Simulation summary

| formula | symmetry | system | method | result |
|---|---|---|---|---|
| Nb2TaCN2 | P3m1 | neutral C vacancy (site 1 of 2), 48-atom cell | r2SCAN+SOC | mean density of states in a window of roughly ±0.4 eV centred on EF 0.310 states/eV per atom |
| Ru2SrGeAs | I4mm | substitutional Au impurity at the Ru site, 1 in 10 | DFT-PBEsol | mean density of states in a window of roughly ±0.4 eV centred on EF 0.403 states/eV per atom |
| Sc3Rh4Ga | R-3m | Al substituting for Ga, 1 in 4 | r2SCAN+rVV10 | mean density of states in a window of roughly ±0.4 eV centred on EF 0.299 states/eV per atom |
| Al6Rh3Co2Pt | Cmmm | - | DFT (r2SCAN) | mean density of states in a window of roughly ±0.4 eV centred on EF 0.282 states/eV per atom; degree of spin polarisation around EF 42.74 %; largest atomic spin magnetic moment 0.914 μ_B |
| NiRuMo2Si2 | R3m | - | BEEF-vdW | mean density of states in a window of roughly ±0.4 eV centred on EF 0.849 states/eV per atom; degree of spin polarisation around EF 16.22 %; largest atomic spin magnetic moment 0.776 μ_B |
| In3Ti5 | P6_3/mcm | neutral N interstitial, 32-atom cell | r2SCAN-L | mean density of states in a window of roughly ±0.4 eV centred on EF 1.120 states/eV per atom |
| La8As3PSe4 | R-3m | substitutional Sr impurity at the La site (next to 2 As, 1 P and 3 Se), 1 in 16 | DFT-PBEsol | mean density of states in a window of roughly ±0.4 eV centred on EF 0.394 states/eV per atom |
| Pd4LaGe2 | P4_2/mnm | substitutional Al impurity at the Ge site, 1 in 8 | hybrid DFT (HSE06) | mean density of states in a window of roughly ±0.4 eV centred on EF 0.421 states/eV per atom |
| Al2CuPtRu2 | Cmmm | - | r2SCAN+SOC | mean density of states in a window of roughly ±0.4 eV centred on EF 0.751 states/eV per atom |
| InPdPtSc | F-43m | - | r2SCAN+SOC | mean density of states in a window of roughly ±0.4 eV centred on EF 0.459 states/eV per atom |
| In2IrSr | Cmcm | - | DFT (r2SCAN) | mean density of states in a window of roughly ±0.4 eV centred on EF 0.474 states/eV per atom |
| MgRu2Ge2 | P4/mbm | Au substituting for Ru, 1 in 12 | r2SCAN+rVV10 | mean density of states in a window of roughly ±0.4 eV centred on EF 0.336 states/eV per atom |